Calculated properties

Crystal & System & Functional & Remark & log10 k_des (s⁻¹) at 200 °C & log10 k_des (s⁻¹) at 300 °C & log10 k_des (s⁻¹) at 400 °C \\
\hline
SiBr3N(CH3)2* on TiSi2(131) (C54 phase, Si/Ti termination, cell with a < b < c) & - & detailed balance with unit sticking on rev-vdW-DF2 & this method missed its lab check on binding energies; some starts fell apart, so it may be short-lived & 4.1 & 6.4 & 8.0 \\
Al(iPr-amd)(C2H5)2 adsorbed on Al/Cu-terminated η2-CuAl(001) (axes b < c < a) & iPr-amd: N,N'-diisopropylacetamidinate & detailed balance with unit sticking on r2SCAN+rVV10//rev-vdW-DF2 & the same calculation in rev-vdW-DF2 missed its lab check on binding energies; some starts fell apart, so it may be short-lived & 9.0 & 11.4 & 13.0 \\
SiH3CH2CHCH2 adsorbed on Co/Si-terminated CoSi2(110) & - & detailed balance with unit sticking on optB88-vdW//rev-vdW-DF2 & the same calculation in rev-vdW-DF2 missed its lab check on binding energies & 3.2 & 5.8 & 7.6 \\
NO adspecies on the Al termination of NiAl(100) & - & detailed balance with unit sticking on rev-vdW-DF2 & this method missed its lab check on binding energies & -24.9 & -17.6 & -12.4 \\
CH3CHCHN(CH3)CH3 adsorbed on Al/Cu-terminated θ-CuAl2(101) & - & detailed balance with unit sticking on rev-vdW-DF2 & this method missed its lab check on binding energies & 8.4 & 9.9 & 11.0 \\
SiHF3 adsorbed on Si-terminated ZrSi2(021) (c < a < b) & - & detailed balance with unit sticking on rev-vdW-DF2 & this method missed its lab check on binding energies & 13.4 & 13.6 & 13.7 \\
adsorbed CH2CHCHCH2 on Hf/N-terminated HfN(100) & - & detailed balance with unit sticking on rev-vdW-DF2 & this method missed its lab check on binding energies & -7.3 & -2.9 & 0.1 \\
Ti(N(CH3)2)2Cl2 on Ti5Si3(0001) with a mixed Si/Ti termination & - & detailed balance with unit sticking on r2SCAN+rVV10//rev-vdW-DF2 & the same calculation in rev-vdW-DF2 missed its lab check on binding energies; run without spin, with rev-vdW-DF2's change with spin added & -17.3 & -10.6 & -6.0 \\